DFT results

Within MACE-MPA-0 (machine-learned potential), In3AsSb2 (space group P-3m1) (P3m1 order with 17% unlike pairs) (remark: doubtful: a label or description may not fit the structure that was computed) is found to have an energy relative to the P-3m1 order with 33% unlike pairs of 0.022 meV/atom. Within HSE06, Al3SbAs2 (space group P-3m1, #164) (P3m1-ordered, unlike-pair fraction 33%) (remark: doubtful: it includes the strain energy of another functional's geometry) is found to have an energy relative to the P-3m1 order with 33% unlike pairs of 0.864 meV/atom.